crystal; symmetry; method; atomic volume [A^3/atom]
V-Pt compound V2Pt; #129; DFT (PBE); 15.0
barium iron rhodium oxide (Ba3Fe2RhO9); #186; r2SCANh; 12.9